rhombohedral NaAg(BF4)2 in R-3
functional: r2SCAN
m_e*: 0.83 m0

orthorhombic SrGe2O5 in Cmce
functional: r2SCAN
b-axis electron effective mass: 0.27 m0
effective mass of electrons along the crystallographic a axis: 0.29 m0
electron effective mass along [001]: 0.43 m0

SrRhZnIn in R3m
functional: r2SCAN
plasma energy ħω_p: 3.82 eV
rms electron group velocity at E_F: 4.03 ×10⁵ m/s
λ × ρ_0: 18.0 ×10⁻¹⁶ Ω m²
lowest Drude plasma frequency: 1.65 eV
plasma frequency along the direction where it is highest: 4.53 eV
figure of merit ρλ along the optimal transport axis: 13.8 ×10⁻¹⁶ Ω m²

Ag4Au4Ga in I4/mmm
functional: r2SCAN
absorption cross section per particle volume (C_abs/V) for a small sphere immersed in water, 400 to 700 nm: 29 μm²/μm³
absorption cross section per particle volume (C_abs/V) for a small sphere immersed in water, 700 to 1350 nm: 1.5 μm²/μm³